Simulation summary

pristine Ru(0001), I atom (in I3Ti; bonded to Ti, and to 3 Ru of the surface; one of 3 alike) of reacted TiI4 (split into I3Ti (on Ru) and I (on Ru)), coverage = 0.99/nm2; r²SCAN+rVV10 (remark: other products may be lower); bond distance R(I–Ti) 2.87 Å; shortest I–Ru bond length to the surface 2.81 Å; longest adsorbate–surface I–Ru bond 2.86 Å; height above the topmost non-hydrogen atom of the adsorbate-free surface 2.4 Å